Q: What does DFT-HSE06 give for an Os-for-Ga substitution (Os$_{\mathrm{Ga}}$) in zincblende GaAs (q = 0, S = 1/2, approximately C_3v symmetry) (remark: sensitive to the k-mesh)?
A: The total spin population on the As atoms is 0.25 electrons, the total spin population on the Ga atoms is 0.21 electrons and the total spin population on the Os atoms is 0.54 electrons.